Simulation summary

aqueous [Ge(C6H5O)(OH)5]²⁻, octahedral, singlet, ligand bound by 1 phenolic O; ligand, in any protonation state: phenolate by B3LYP-D4/C-PCM with no outer waters -> Ge–phenolic O bond length 1.990 Å, shortest Ge–O(hydroxo) bond distance 1.902 Å, largest Ge–O(hydroxido) bond distance 1.919 Å